Computed values

## Co2Si-type Ni2Ge, (010) surface, d_slab = 7.6 Å
SevenNet-l3i5 (machine-learned potential) results
surface energy: 1.39 J/m²

## MoSiC2 [P63mc], (11-20) surface, d_slab = 7.8 Å
DFT-PBE results
surface energy: 1.82 J/m²

## Ti3Pt2NiGe3 [I-4m2], (100) surface, d_slab = 6.2 Å
MACE-MPA-0 (machine-learned potential) results
surface energy: 1.64 J/m²

## NbMoAs4 [C2/m], (100) surface, 16.8 Å film
DFT-PBE results
surface energy: 0.19 J/m²

## TiTaSi4 [Amm2], (010) surface, d_slab = 7.1 Å
PET-OMat-S (machine-learned potential) results
surface energy: 1.84 J/m²

## NbW2Mo2 [Cm], (010) surface, 9.0 Å film
SevenNet-l3i5 (machine-learned potential) results
surface energy: 2.76 J/m²

## ordered In0.8Al0.2Sb [Cm], (010) surface, d_slab = 4.6 Å
DFT-PBEsol results
surface energy: 0.40 J/m²

## NiFe [P-6m2], (11-20) surface, 8.6 Å film
DFT (LDA) results
remark: doubtful: it includes the strain energy of another functional's geometry
surface energy: 2.98 J/m²

## VNbO4 [I41md], (110) surface, d_slab = 9.4 Å
DFT-PBEsol results
surface energy: 1.02 J/m²

## Ta2WMoSi8 [Cmm2], (010) surface, 12.0 Å film
DFT-PBE results
surface energy: 2.09 J/m²

## BaPbSn2O6 [I-42m], (100) surface, d_slab = 8.8 Å
DFT-PBE results
surface energy: 0.93 J/m²

## rock-salt LaS [Fm-3m], (001) surface, d_slab = 11.6 Å
DFT-PBEsol results
surface energy: 0.69 J/m²

## FeB-type ZrGe, (100) surface, d_slab = 14.2 Å
AM05 results
remark: doubtful: it includes the strain energy of another functional's geometry
surface energy: 2.18 J/m²

## TaNbC [P3m1], (11-20) surface, 4.7 Å film
PET-OMat-S (machine-learned potential) results
surface energy: 3.05 J/m²

## PtCoO2 delafossite, (11-20) surface, d_slab = 5.6 Å
DFT-PBEsol results
surface energy: 1.88 J/m²

## CuAuTe [Cmcm], (010) surface, d_slab = 13.3 Å
DFT-PBEsol results
surface energy: 0.28 J/m²

## KAlTe2 [I4/mcm], (101) surface, 10.7 Å film
PET-MAD-S 1.6 (machine-learned potential) results
surface energy: 0.35 J/m²

## CaHfPt2 [Amm2], (010) surface, d_slab = 10.1 Å
DFT-PBEsol results
remark: doubtful: it includes the strain energy of another functional's geometry
surface energy: 1.55 J/m²

## VCoSi [Pnma], (100) surface, d_slab = 11.8 Å
DFT-PBEsol results
surface energy: 3.48 J/m²

## FeSi-type ReSi, (001) surface, d_slab = 4.8 Å
DFT-PBE results
remark: doubtful: it includes the strain energy of another functional's geometry
surface energy: 1.99 J/m²

## ordered MgTe0.25Se0.75 [R3m], (11-20) surface, d_slab = 10.8 Å
SCAN results
remark: doubtful: it includes the strain energy of another functional's geometry
surface energy: 0.46 J/m²

## LaVN2F2 [Imma], (110) surface, 10.7 Å film
PET-MAD-S 1.6 (machine-learned potential) results
surface energy: 0.69 J/m²

## body-centered cubic Mo, (001) surface, d_slab = 15.8 Å
DFT-PBEsol results
remark: doubtful: it includes the strain energy of another functional's geometry
surface energy: 3.59 J/m²
experiment: Mo (Im-3m): mean surface energy = 2.6 J/m²

## Zr4CN3 [C2/m], (010) surface, 4.9 Å film
DFT-PBEsol results
surface energy: 3.19 J/m²